Computed values

Within PBEsol on HSE06 geometries, a Ba<sub>Hf</sub>-F<sub>i</sub> pair in m-hafnia (charge 0, spin 1/2, about C1 symmetry, nucleus: Ba with 1 F at 2.40 Å and 7 O at 2.41 to 2.70 Å, part of the defect, 2.43 Å from the atom with the most spin) (remark: a lower, rearranged state exists; the isotropic part lacks core polarization) is found to have an isotropic ¹³⁷Ba hyperfine coupling a of 56.4 MHz and an axial ¹³⁷Ba hyperfine coupling b (A∥ = a + 2b) of 63.4 MHz.